Computed values

Compound, System, Functional, Remark, (+4/+3) charge transition level above the VBM of amorphous InGaZn₄O₇ [eV], (+4/+2) charge transition level above the VBM of amorphous InGaZn₄O₇ [eV]
C_O near the a-Al₂O₃/a-InGaZn₄O₇ interface, distance from interface 1 into the amorphous InGaZn₄O₇: 6.6 Å, DFT (r2SCAN), one site in one model; one charge is only metastable; the glass itself may hold the carrier; includes a wider rearrangement of the stack; an unsure charge correction; the same calculation in HSE06 missed its lab check, 2.01, 1.35